Simulation summary

| Crystal | Space group | System | Method | Thermoelectric power at 600 K and a carrier density of 1e+18 cm⁻³ [μV K⁻¹] | Thermoelectric power at 600 K and a carrier density of 1e+19 cm⁻³ [μV K⁻¹] | Thermoelectric power at 600 K and a carrier density of 1e+20 cm⁻³ [μV K⁻¹] | Thermoelectric power at 600 K and a carrier density of 1e+21 cm⁻³ [μV K⁻¹] |
|---|---|---|---|---|---|---|---|
| Sr$_8$P$_5$F | I-4 | mobile electrons | r2SCAN+SOC | -488 | -294 | -130 | -35 |